orthorhombic TiNb$_{2}$TaSi$_{4}$ [#25], point defect Si$_{Ti}^{0}$, 32-atom cell, chemical potentials of the pure elements by MACE-MPA-0 (machine-learned potential) (remark: doubtful: it relaxed to a cell whose proportions differ from the given one's by over 8%) → defect formation enthalpy ΔH$_{f}$ 1.31 eV
orthorhombic ZrPtSi$_{2}$(010) surface [#26], slab thickness = 6.9 Å by r2SCAN meta-GGA (remark: doubtful: it includes the strain energy of another functional's geometry) → E$_{surf}$ 2.43 J/m²